| Crystal | Symmetry | Case | Theory | Remark | Result | experiment |
|---|---|---|---|---|---|---|
| Mg3Y3PdSi2 | P-62m | - | PET-OMat-S (machine-learned potential) | - | lowest optical phonon at the zone centre (negative if imaginary) 112.8 cm⁻¹ | - |
| ordered In$_{0.4}$Ga$_{0.2}$Al$_{0.4}$Sb | R3m, no. 160 | - | LDA | - | calculated band gap 0.00 eV | - |
| NiZrF6 | R-3 | - | GGA-PBEsol | - | density 3.545 g/cm³; mean distance to the nearest neighbour 1.984 Å; lattice constant a 5.569 Å; lattice constant c 13.81 Å; mean distance from the Ni site to its 6 nearest neighbours 1.980 Å | - |
| SiSSe | Ima2, no. 46 | P = 2 GPa | GLLB-SC | - | calculated band gap 3.70 eV | - |
| CuMoO$_4$-III | - | -4.5% biaxial strain parallel to (010), zero out-of-plane strain | LDA | not the ground state | density of states within about 0.4 eV of the Fermi level 0.374 states/eV per atom; largest spin moment on one atom 0.000 μB; spin polarisation near the Fermi level -32.95 % | - |
| ordered Zn$_{0.5}$Cd$_{0.5}$Al$_2$O$_4$ | C2/m, no. 12 | - | r²SCAN | - | volume 10.0 Å³ per atom | - |
| AlBP$_2$ | Pmn2$_1$, no. 31 | +2.25% [100] uniaxial strain, lateral dimensions fixed | r²SCAN | - | mean distance to the nearest neighbour 2.082 Å; shortest distance from B to its first shell of neighbours 1.979 Å; longest distance from B to its first shell of neighbours 2.116 Å | - |
| Ta2Ti2Ru | I4/mmm | - | GGA-PBEsol | - | energy of formation -0.17 eV per atom | - |
| Na2CuAs | Cmcm | -2% uniaxial strain along [001] | HSE06 | - | volume 21.0 Å³ per atom | - |
| NbNi$_4$Ga | C2/m, no. 12 | biaxial ε$_∥$ = +1%, (010) plane | r²SCAN | - | volume 12.2 Å³ per atom | - |
| LiMoCl$_6$ | R-3, no. 148 | - | r²SCAN | - | lowest optical phonon at the zone centre (negative if imaginary) -357.5 cm⁻¹ | - |
| Sc$_6$AsP$_2$S$_3$ | C2/m, no. 12 | - | GGA-PBEsol | - | longitudinal speed of sound in a polycrystal 6.994 km/s; transverse speed of sound in a polycrystal 4.117 km/s; elastic Debye temperature 519.3 K | - |
| Sn2GeSi | P3m1 | - | BEEF-vdW | - | volume 29.5 Å³ per atom | - |
| BaZn$_3$O$_4$ | Cmmm, no. 65 | - | HSE12s | - | calculated smallest direct gap 2.067 eV | - |
| Ta$_2$NbSiC$_4$ | P3m1, no. 156 | - | MACE-MPA-0 (machine-learned potential) | - | bulk modulus 163 GPa | - |
| Sc$_4$In$_3$N$_7$ | R3m, no. 160 | - | GGA-PBEsol | - | calculated smallest direct gap 1.330 eV | - |
| ordered Hf$_{0.5}$Ti$_{0.5}$Al$_2$ | F-43m, no. 216 | - | GGA-PBEsol | - | calculated band gap 0.00 eV | - |
| Hf$_2$CN | Pnnm, no. 58 | - | r²SCAN | - | density 13.16 g/cm³; mean distance to the nearest neighbour 2.279 Å; lattice constant a 5.498 Å; lattice constant b 5.514 Å; lattice constant c 3.189 Å; mean distance from the Hf site to its 6 nearest neighbours 2.296 Å | - |
| ordered Mg$_{0.4}$Hg$_{0.2}$Zn$_{0.4}$Se | R3m, no. 160 | +2% strain applied along the [11-20] axis | r²SCAN | without LO-TO splitting | top optical phonon 323 cm⁻¹ | - |
| Ti$_2$NbSi$_2$ | P4/mbm, no. 127 | +3% [110] uniaxial strain, lateral dimensions fixed | PET-OMat-S (machine-learned potential) | - | energy relative to the unstrained cell 12.53 meV/atom; uniaxial stress, positive in tension 8.396 GPa | - |
| HfZrNiGa$_3$ | R3m, no. 160 | - | SevenNet-0 (machine-learned potential) | - | highest zone-centre vibration of the computed cell 284.6 cm⁻¹; energy of mixing from Hf2NiGa3 and Zr2NiGa3 in the R-3m structure 0.657 meV/atom | - |
| BaP$_2$O$_6$ | P-31m, no. 162 | - | LDA | - | mean electronic relative permittivity 3.272; long-wavelength refractive index (mean over directions) 1.809; birefringence (extraordinary less ordinary index) 0.009 | BaP2O6 (amorphous): refractive index = 1.5899 (at 546.1 nm) |
| Ga$_5$N$_2$As$_2$Sb | R3m, no. 160 | biaxial ε$_∥$ = +1%, (0001) plane | HSE06 | - | calculated band gap 0.00 eV | - |
| RbAg$_2$F$_3$ | Immm, no. 71 | - | PET-MAD-S 1.6 (machine-learned potential) | - | volume 17.2 Å³ per atom | - |
| Rb4HCl2Br | P2/m | +1% uniaxial strain along [100] | rev-vdW-DF2 | without LO-TO splitting | top optical phonon 458 cm⁻¹ | - |
| Ti$_5$In | P-62m, no. 189 | biaxial ε$_∥$ = +1%, (0001) plane | MGGAC | - | density of states within about 0.2 eV of the Fermi level 0.726 states/eV per atom | - |
| ordered ZnSe$_{0.125}$Te$_{0.875}$ | P-4m2, no. 115 | - | evGW0@PBEsol | - | calculated smallest direct gap 2.084 eV | - |
| Ca3NBi | P63/mmc | - | r²SCAN | - | lowest optical phonon at the zone centre (negative if imaginary) 51.31 cm⁻¹ | - |
| Nb$_2$PtCu | I4/mmm, no. 139 | - | PET-OMat-S (machine-learned potential) | - | lowest optical phonon at the zone centre (negative if imaginary) 119.7 cm⁻¹ | - |
| TiV$_2$S$_4$Se$_2$ | P-3m1, no. 164 | - | rVV10+SOC | - | calculated band gap 0.00 eV | - |
| Cu2CaCl4 | P-42m | - | r²SCAN+D3(BJ) | doubtful | hole mass (harmonic mean over directions) 2.910 m_e | - |
| ZnIn$_6$SnN$_8$ | P-42m, no. 111 | - | HSE06 | - | calculated smallest direct gap 0.472 eV | - |